Calculated properties

r2SCAN+rVV10 run on MnMgTe2 in P-4m2, tetragonal finished: band-gap shift per unit pressure = -22.3 meV/GPa, calculated volumetric deformation potential of the energy gap = 0.90 eV, calculated dE_g^dir/d ln V = 1.58 eV, logarithmic volume derivative of the magnetic moment = 0.17, hydrostatic bulk modulus = 40.5 GPa
r2SCAN+U run on CoCu2F6 in Cc, monoclinic finished: band-gap shift per unit pressure = -29.0 meV/GPa, calculated volumetric deformation potential of the energy gap = 1.45 eV, calculated dE_g^dir/d ln V = 1.40 eV, logarithmic volume derivative of the magnetic moment = 0.05, hydrostatic bulk modulus = 49.8 GPa
r2SCAN run on TlNO2 in P3_121, trigonal finished: band-gap shift per unit pressure = -122 meV/GPa, calculated volumetric deformation potential of the energy gap = 3.23 eV, calculated dE_g^dir/d ln V = 3.12 eV, hydrostatic bulk modulus = 26.5 GPa
r2SCAN run on Cu3SnP4O16 in Pm, monoclinic finished: band-gap shift per unit pressure = 20.3 meV/GPa, calculated volumetric deformation potential of the energy gap = -0.78 eV, hydrostatic bulk modulus = 38.3 GPa
r2SCAN+U run on CrBa2SbO6 in Fm-3m, cubic finished: band-gap shift per unit pressure = 19.4 meV/GPa, calculated volumetric deformation potential of the energy gap = -3.13 eV, calculated dE_g^dir/d ln V = -3.13 eV, logarithmic volume derivative of the magnetic moment = 0.17, hydrostatic bulk modulus = 162 GPa
r2SCAN run on CoAgS2 in P6_3/mmc, hexagonal finished: band-gap shift per unit pressure = -17.3 meV/GPa, calculated volumetric deformation potential of the energy gap = 1.68 eV, calculated dE_g^dir/d ln V = 0.61 eV, hydrostatic bulk modulus = 97.3 GPa
r2SCAN run on rhombohedral AlBiO3 in R3c, rhombohedral finished: band-gap shift per unit pressure = -12.3 meV/GPa, calculated volumetric deformation potential of the energy gap = 1.60 eV, calculated dE_g^dir/d ln V = 1.98 eV, hydrostatic bulk modulus = 130 GPa
r2SCAN run on SnGa2MgN4 in I-42m, tetragonal finished: band-gap shift per unit pressure = 31.9 meV/GPa, calculated volumetric deformation potential of the energy gap = -5.20 eV, calculated dE_g^dir/d ln V = -5.20 eV, hydrostatic bulk modulus = 163 GPa